{"compound": "gaseous CH2NHMe", "system": "name: methylaminomethyl radical", "method": "binary-encounter-Bethe (BEB) theory on G0W0 levels//ωB97X-D3(BJ)", "remark": "not checked against measurements", "total electron-impact ionization cross section at 50 eV [Å²]": 8.25, "total electron-impact ionization cross section at 70 eV [Å²]": 8.72, "total electron-impact ionization cross section at 100 eV [Å²]": 8.47, "total electron-impact ionization cross section at 200 eV [Å²]": 6.70, "total electron-impact ionization cross section at 500 eV [Å²]": 3.92, "total electron-impact ionization cross section at 1000 eV [Å²]": 2.37}
{"compound": "gaseous SiMe3", "system": "name: trimethylsilyl radical", "method": "binary-encounter-Bethe (BEB) theory on G0W0 levels//ωB97X-D3(BJ)", "remark": "not checked against measurements", "total electron-impact ionization cross section at 50 eV [Å²]": 13.2, "total electron-impact ionization cross section at 70 eV [Å²]": 13.6, "total electron-impact ionization cross section at 100 eV [Å²]": 12.9, "total electron-impact ionization cross section at 200 eV [Å²]": 9.85, "total electron-impact ionization cross section at 500 eV [Å²]": 5.60, "total electron-impact ionization cross section at 1000 eV [Å²]": 3.35}
{"compound": "gaseous Ta(NtBu)(NEtMe)3", "system": "name: (tert-butylimido)tris(ethylmethylamido)tantalum (TBTEMT)", "method": "binary-encounter-Bethe (BEB) theory on G0W0 levels//ωB97X-D3(BJ)", "remark": "not checked against measurements", "total electron-impact ionization cross section at 50 eV [Å²]": 53.1, "total electron-impact ionization cross section at 70 eV [Å²]": 55.8, "total electron-impact ionization cross section at 100 eV [Å²]": 53.9, "total electron-impact ionization cross section at 200 eV [Å²]": 42.4, "total electron-impact ionization cross section at 500 eV [Å²]": 24.7, "total electron-impact ionization cross section at 1000 eV [Å²]": 14.9}
{"compound": "gaseous VCl", "system": "name: vanadium monochloride", "method": "binary-encounter-Bethe (BEB) theory on G0W0 levels//ωB97X-D3(BJ)", "remark": "not checked against measurements", "total electron-impact ionization cross section at 50 eV [Å²]": 8.44, "total electron-impact ionization cross section at 70 eV [Å²]": 8.68, "total electron-impact ionization cross section at 100 eV [Å²]": 8.35, "total electron-impact ionization cross section at 200 eV [Å²]": 6.64, "total electron-impact ionization cross section at 500 eV [Å²]": 3.95, "total electron-impact ionization cross section at 1000 eV [Å²]": 2.41}
{"compound": "gaseous Hf(EtCp)(NMe2)", "system": "name: (dimethylamido)(ethylcyclopentadienyl)hafnium", "method": "binary-encounter-Bethe (BEB) theory on G0W0 levels//ωB97X-D3(BJ)", "remark": "not checked against measurements; spin-contaminated", "total electron-impact ionization cross section at 50 eV [Å²]": 32.6, "total electron-impact ionization cross section at 70 eV [Å²]": 33.5, "total electron-impact ionization cross section at 100 eV [Å²]": 32.0, "total electron-impact ionization cross section at 200 eV [Å²]": 24.8, "total electron-impact ionization cross section at 500 eV [Å²]": 14.3, "total electron-impact ionization cross section at 1000 eV [Å²]": 8.61}